With r²SCAN, we obtain for monoclinic Ag₂SSe₂TeY₂ [Cm] (remark: doubtful) a mean electronic relative permittivity of 8.208 and a long-wavelength refractive index (mean over directions) of 2.865.

Calculations on beta-Ga2O3 [C2/m] (+2% biaxial strain in the (001) plane) with GGA-PBEsol yield a lowest optical phonon at the zone centre (negative if imaginary) of 105.9 cm⁻¹, a mean electronic relative permittivity of 4.249 and a long-wavelength refractive index (mean over directions) of 2.061. Experiment gives unstrained Ga2O3 (C2/m) a refractive index of 1.93. Experiment gives unstrained Ga2O3 (β, C2/m) an electronic permittivity of 3.53.

Calculations on orthorhombic Ag₂GaY₂ [Cmmm] with MACE-MPA-0 (machine-learned potential) yield a shear modulus (Hill average) of 18.96 GPa, a Young's modulus (Hill average) of 51.63 GPa, a Poisson's ratio (Hill average) of 0.361, a longitudinal speed of sound in a polycrystal of 3.596 km/s, a transverse speed of sound in a polycrystal of 1.675 km/s and an elastic Debye temperature of 198.1 K.

With HSE06, we obtain for tetragonal BaC₂Ru₂ [I4/mmm] a density of states within about 0.2 eV of the Fermi level of 0.250 states/eV per atom, a shear modulus (Hill average) of 60.43 GPa, a Young's modulus (Hill average) of 154.4 GPa, an elastic constant C11 of 281.6 GPa, an elastic constant C12 of 121.4 GPa and an elastic constant C13 of 43.30 GPa.

Calculations on monoclinic PtS₄Se₂SnZr [Cm] with rev-vdW-DF2 yield a volume of 23.3 Å³/atom.

Calculations on I-copper tungsten sulfide [I4̄2m] with vdW-DF3-opt1 yield a volume of 20.4 Å³/atom.

Calculations on rhombohedral thallium niobate [R3m] with MACE-MPA-0 (machine-learned potential) (remark: without LO-TO splitting) yield a highest zone-center phonon frequency of 572 cm-1.

Calculations on Ti2TaGe [Fm-3m] with HSE12 yield a density of states within about 0.2 eV of the Fermi level of 0.547 states/eV per atom and a mean Fermi velocity of 4.600 10⁵ m/s.

Calculations on tetragonal Al₅CuRu₄ [P4/mmm] with optB88-vdW (remark: doubtful: it includes the strain energy of another functional's geometry) yield a formation energy of -0.57 eV/atom.

Calculations on In5P4Sb [I-4m2] with GFN1-xTB (tight binding) (remark: without LO-TO splitting) yield a highest zone-center phonon frequency of 345 cm-1.

With HSE06+D3, we obtain for S [Cmme] (at 4 GPa) a calculated smallest direct gap of 1.288 eV.

Calculations on NaGeCl3 [R3c] with GAM yield a mean electron effective mass of 1.03 m_e.

With PET-OMat-S (machine-learned potential), we obtain for KRb2Sc3Te6 [Cm] a volume of 34.3 Å³/atom.

With PBEsol+DMFT, we obtain for rhombohedral InPd₅ [R32] a largest lasting moment of a d shell in the paramagnet of 0.040 μB, a largest instantaneous moment of a d shell of 0.688 μB and a mass enhancement of the quasiparticles of 1.090.

With GGA-PBEsol, we obtain for Cs2CdO2 [I4/mmm] an elastic constant C33 of 57.43 GPa, an elastic constant C44 of 7.64 GPa, a Poisson's ratio (Hill average) of 0.337, a longitudinal speed of sound in a polycrystal of 2.713 km/s, a transverse speed of sound in a polycrystal of 1.347 km/s and an elastic Debye temperature of 149.4 K.

Calculations on Fe2Pd4CuPt [Cmmm] with MACE-MPA-0 (machine-learned potential) yield a lowest optical phonon at the zone centre (negative if imaginary) of 46.02 cm⁻¹.

Calculations on tetragonal As₂HgSn [I4̄2d] with vdW-DF3-opt2 yield a calculated band gap of 0.00 eV.

With HSEsol, we obtain for NiPdSi4 [P4/mmm] a density of states within about 0.4 eV of the Fermi level of 0.227 states/eV per atom.

With GGA-PBEsol, we obtain for monoclinic NiPbZr₂ [P2₁/m] (fixed Zr₂NiGe cell) (remark: without LO-TO splitting) a highest zone-center phonon frequency of 264 cm-1.

Calculations on orthorhombic Al₃Au₅CoZr₃ [Imm2] with N12 yield a density of states within about 0.4 eV of the Fermi level of 0.377 states/eV per atom.

Calculations on rhombohedral magnesium germanium nitride [R3̄m] ((101̄0) biaxial strain, ε = +1.5%) with r²SCAN yield a lowest optical phonon at the zone centre (negative if imaginary) of 194.3 cm⁻¹, a mean lattice thermal conductivity at 300 K of 16.58 W/(m K), a lattice thermal conductivity across the c axis at 300 K of 18.61 W/(m K), a lattice thermal conductivity along the c axis at 300 K of 12.50 W/(m K) and a mean lattice thermal conductivity at 300 K with a single isotope of each element of 17.37 W/(m K).

With PBEsol+DMFT, we obtain for tetragonal N₄Ta₂TiV [P4mm] a largest lasting moment of a d shell in the paramagnet of 0.868 μB, a largest instantaneous moment of a d shell of 1.924 μB and a mass enhancement of the quasiparticles of 1.650.

With HSE06, we obtain for C15 NbCo2 [Fd-3m] (+3% uniaxial strain along [111]) a density of states within about 0.2 eV of the Fermi level of 0.899 states/eV per atom, an energy relative to the unstrained cell of 8.190 meV/atom and a uniaxial stress, positive in tension of 6.989 GPa.

With HSE06, we obtain for tetragonal AgCl₄Cs₅ [I4/mmm] (under uniaxial strain of -1.6% in the [001] direction) a lattice constant a of 5.083 Å, a lattice constant c of 35.31 Å, a density of 3.327 g/cm³, a mean distance to the nearest neighbour of 3.474 Å, a shortest distance from Ag to its first shell of neighbours of 3.594 Å and a longest distance from Ag to its first shell of neighbours of 3.699 Å.